First-principles data

hexagonal Gd3CuAl3Ge2 [P-62m, no. 189] | r2SCAN | magnetic moment per atom 0.00 μB per atom
monoclinic Rb2CrO3 [C2/c, no. 15] | r²SCAN+U | magnetic moment per atom 0.33 μB per atom
tetragonal EuCuSF [P4/nmm, no. 129] | r2SCAN | magnetic moment per atom 1.75 μB per atom
orthorhombic FeCoIr4 [Cmc21, no. 36] | r2SCAN | magnetic moment per atom 0.00 μB per atom